1. RhCuAl4 [I422], (100) surface, 8.9 Å film: DFT (LDA) calculated band gap 0.0 eV